Simulation summary

Calculations on Sn on the Si site (site 5 of 5) in Co2 Hf1 Ni1 Si5 [No. 156] (1 in every 20 substituted) with r2SCAN yield a mean density of states in a window of roughly ±0.4 eV centred on E$_{F}$ of 0.353 states/eV per atom.

Calculations on Mn on the Ru site (site 2 of 2) in six-layer hexagonal BaRuO$_{3}$ (1 in every 6 substituted) with PBEsol (remark: doubtful: the cells may be in different spin or electronic states, so their differences needn't come from the stated change) yield a mean density of states in a window of roughly ±0.4 eV centred on E$_{F}$ of 0.492 states/eV per atom.